* hydroxyl-covered wurtzite-type ZnO(0001) bearing 5.6 bridge-bonded OH groups per square nanometer, surface O atom (bonded to H and Zn, and to Ga of the adsorbate; 0.6 Å above the adsorbate-free surface's top heavy atom) beside the adsorbed product of the step O-H* + Ga(NMe2)3 → O-Ga(NMe2)2* + HNMe2, coverage 0.92 per nm²: r2SCAN ΔSCF on r2SCAN+rVV10 geometries (remark: its lab check passed, but had no case like this; the slab has an unscreened polarization field; the product may have lower forms) final-state contribution to the O 1s core-level shift relative to the substrate peak 1.20 eV